Within DFT (PBEsol), the (001) face of TaO$_{2}$ [P2$_{1}$/c] (5.1 Å slab) is found to have an IP of 4.7 eV.